Calculated properties

When the sodium silver uranium chloride NaAg2UCl8 [P-1] is calculated with r²SCAN+U, the volume is 28.4 Å³/atom. We ran r²SCAN+rVV10 on C8H6CrO4 [P-1] and found that its bulk over shear modulus is 2.33, its longitudinal sound speed is 3.15 km/s, its transverse sound speed is 1.65 km/s, its mean sound speed is 1.84 km/s, its Debye temperature is 247 K and its minimum lattice thermal conductivity is 0.73 W/(m K). We ran DFT-r2SCAN on Ca2SnN2 [Cmce] and found that its states at Fermi level with spin-orbit coupling is 0.04 per eV per atom. We ran DFT-r2SCAN on intermetallic ZrCu7In5 [Imm2] and found that its volume is 16.1 Å³/atom. We ran r²SCAN+rVV10 on C14H20Br2O2 [P21/c] and found that its electrons per atom (filled shells, C 2p) is 2.9, its band centre from the valence band top (filled shells, C 2p) is -5.20 eV, its electrons per atom (filled shells, H 1s) is 0.7, its band centre from the valence band top (filled shells, H 1s) is -5.38 eV, its electrons per atom (filled shells, O 2p) is 4.3 and its band centre from the valence band top (filled shells, O 2p) is -5.09 eV. We ran r²SCAN+SOC on VCrMnAl [F-43m] and found that its orbital moments (spins along a, V) is -0.017 μB, its orbital moments (spins along a, Cr) is -0.006 μB, its orbital moments (spins along a, Mn) is 0.012 μB and its orbital moments (spins along a, Al) is 0.003 μB. We ran DFT-r2SCAN on CrFe4Co10Ge5 [R-3m] and found that its states at the Fermi level per eV per atom of its element (Cr 3d) is 0.96, its states at the Fermi level per eV per atom of its element (Fe 3d) is 0.055, its states at the Fermi level per eV per atom of its element (Co 3d) is 0.14, its states at the Fermi level per eV per atom of its element (Ge 4s) is 0.028 and its states at the Fermi level per eV per atom of its element (Ge 4p) is 0.18. When Sn5AsTe4 [I4] is calculated with r²SCAN+rVV10, the energy of formation is -0.22 eV/atom. When the strontium yttrium telluride SrYTe2 [R-3m] is calculated with r²SCAN+rVV10, the energy of formation is -1.77 eV/atom. When SrCa3Ru4O12 [Pm] is calculated with DFT-r2SCAN, the nearest neighbours (Ru–O) is 1.97 Å, the nearest neighbours (Ca–O) is 2.32 Å and the nearest neighbours (Sr–O) is 2.42 Å. We ran r²SCAN+U on MgTiMoP3O12 [R3c] and found that its effective density of valence states at 300 K is 4.7e+20 per cm³, its distance to the next valence band of its spin is 0.00 eV and its distance to the valence top of the other spin is 1.89 eV. When the nickel iridium selenide NiIr2Se4 [Fd-3m] is calculated with DFT-HSE06, the computed band gap is 0.00 eV.